DFT results

With transition-state theory on optB88-vdW//r²SCAN+rVV10 (no better than guessing on published processes), we obtain for the initial uptake of methoxo(methyl)bis(methylcyclopentadienyl)hafnium after the inhibitor 3-hexyne (100 Pa; a layer with a one-molecule gap in each cell wherever it stays) on Cu(111) (clean) vs. a-SiO2 (4.1 OH nm⁻²) (precursor at 10 Pa) (remark: r2SCAN+rVV10 missed its lab check on sticking probabilities; first steps on ideal surfaces, not a film's selectivity; one patch of a glass that a learned potential made; the limits are for a further step that takes 1 s or no time; the reference surface relaxed to a lower form; the slab has a lower form; this approach missed its lab check on selectivity) a lower limit of log10 of the uptake rate on Cu(111) over that on SiO2 (150 °C) of -10.3, a lower limit of log10 of the uptake rate on Cu(111) over that on SiO2 (250 °C) of -9.7, a lower limit of log10 of the uptake rate on Cu(111) over that on SiO2 (350 °C) of -9.2, a upper limit of log10 of the uptake rate on Cu(111) over that on SiO2 (150 °C) of -2.1, a upper limit of log10 of the uptake rate on Cu(111) over that on SiO2 (250 °C) of -3.1 and a upper limit of log10 of the uptake rate on Cu(111) over that on SiO2 (350 °C) of -3.6.